Computed values

Calculations on C on As's site next to Si on Al's site in zinc-blende AlAs in F-43m (charge 0, C3v symmetry, atom: the defect's C, with 1 Si and 3 Al as neighbours) with r2SCAN meta-GGA (remark: further local modes may be missing) yield an on-site IFC along the stiffest principal axis (rest of the lattice fixed) of 15.6 eV/Å², an intermediate principal value of the onsite force-constant tensor Φ_ii (all other atoms clamped) of 12.0 eV/Å² and an on-site force constant along the softest direction (all other atoms fixed) of 11.9 eV/Å².
With r2SCAN meta-GGA, we obtain for S on Si's site in 4H-SiC in P63mc (4H polytype, charge 0, Cs symmetry, atom: the defect's S, with 3 C as neighbours) an on-site IFC along the stiffest principal axis (rest of the lattice fixed) of 24.0 eV/Å², an intermediate principal value of the onsite force-constant tensor Φ_ii (all other atoms clamped) of 23.9 eV/Å² and an on-site force constant along the softest direction (all other atoms fixed) of 11.5 eV/Å².